Calculated properties

At the DFT-r2SCAN level, Ba4Lu6O13 in Iba2 shows a mean Bader basin volume V_Bader of Ba of 24.2 Å3, a mean Bader basin volume V_Bader of Lu of 12.9 Å3 and a mean Bader basin volume V_Bader of O of 15.9 Å3.
At the r²SCAN+rVV10 level, K2CeBr2Cl4 in C2/m shows an energy above the convex hull of 31 meV per atom, a cohesive energy per atom of 3.78 eV per atom and a crystal density of 3.07 g/cm^3.
At the DFT-HSE06 level, BiLuO₂ in R3̄m shows a theoretical Eg^SOC of 0.00 eV.
According to DFT-r2SCAN, Tl₂Sc₂Gd₂O in I4/mmm has a mean Bader basin volume V_Bader of Gd of 20.5 Å3, a mean Bader basin volume V_Bader of Sc of 11.8 Å3, a mean Bader basin volume V_Bader of Tl of 40.5 Å3 and a mean Bader basin volume V_Bader of O of 13.2 Å3.
At the DFT-r2SCAN level, Fe4P3 in C2/m shows a resistivity × MFP, worst axis of 93.3 ×10⁻¹⁶ Ω m².
According to DFT-r2SCAN, V₂EuBa₂O₈ in R3̄m has a site-resolved magnetic moment (Eu) of 6.74 Bohr magnetons and a site-resolved magnetic moment (V) of 0.04 Bohr magnetons.
At the r²SCAN+rVV10 level, SnSi2Te6 in C2/c shows a theoretical band gap Eg of 0.28 eV.
At the r²SCAN+rVV10 shifted to the HSE06 gap level, InTl₅O₄ in C2/m shows a theoretical absorption onset energy minus bandgap of 0.61 eV, a photon energy at which the direct absorption coefficient reaches 10 μm⁻¹ of 1.64 eV, a direct-transition absorption coefficient α(589 nm) of 15 per μm and a theoretical maximum power conversion efficiency of a 0.5 μm thick solar cell from direct absorption of 12.8 %.
At the r²SCAN+U+rVV10 level, TiLi₂KCl₆ in P1̄ shows a theoretical band gap Eg of 1.74 eV.
At the r²SCAN+rVV10 level, SrAs₂S₄ in Cc shows a mean atoms-in-molecules (AIM) charge on Sr of 1.58 e, a mean atoms-in-molecules (AIM) charge on As of 0.89 e and a mean atoms-in-molecules (AIM) charge on S of -0.84 e.
According to DFT-r2SCAN, NiIr₂Ge in Fmmm has an ε1 at 633 nm of -3.3 and an optical dielectric constant (imaginary part, 633 nm) of 28.
At the r²SCAN+rVV10 level, TiCs₂Te₂Se in P1̄ shows a Cs 5p orbital occupancy per atom of 6.0, an occupied Cs 5p band centre relative to the VBM of -8.05 eV, a Ti 3d orbital occupancy per atom of 2.7, an occupied Ti 3d band centre relative to the VBM of -1.67 eV, a Te 5s orbital occupancy per atom of 1.8 and an occupied Te 5s band centre relative to the VBM of -9.71 eV.
At the DFT-r2SCAN level, Ag₈SeCl₆ in R3̄ shows a splitting of the top two valence bands of 0.07 eV.
At the DFT-r2SCAN level, InNaOS in Pmc2₁ shows an atomic volume of 21.3 A^3/atom.
According to DFT-r2SCAN, Cr₅TiP₃ in P2₁/m has a Ti 3d orbital occupancy per atom of 2.9, a mean energy of the filled titanium 3d states measured from the Fermi level of -2.12 eV, a Cr 3d orbital occupancy per atom of 5.2, a mean energy of the filled chromium 3d states measured from the Fermi level of -2.35 eV, a P 3p orbital occupancy per atom of 3.7 and a mean energy of the filled phosphorus 3p states measured from the Fermi level of -5.04 eV.
At the DFT-r2SCAN level, Ti2PdCu2Zn2 in R-3m shows a main component Vzz of the EFG tensor at Ti of -0.74 ×10²¹ V/m², a Ti quadrupolar asymmetry parameter ηQ of 0.04, a Ti quadrupolar coupling magnitude of 4.40 MHz, a highest Ti NQR frequency of 0.943 MHz, a main component Vzz of the EFG tensor at Pd of 0.69 ×10²¹ V/m² and a Pd quadrupolar asymmetry parameter ηQ of 0.47.